First-principles data

When Al4IrY in Pmma, no. 51 is calculated with DFT (r2SCAN), the volume per atom is 18.1 A^3/atom.
We ran DFT (r2SCAN) on Zr4AmLa3O14 in R-3m, no. 166 and found that its volume per atom is 14.2 A^3/atom.
When Cs6Br2ClF3 in C2/m, no. 12 is calculated with r²SCAN+rVV10, the volume per atom is 34.3 A^3/atom.
We ran DFT (r2SCAN) on Al5MoTi6 in Cmmm, no. 65 and found that its volume per atom is 15.9 A^3/atom.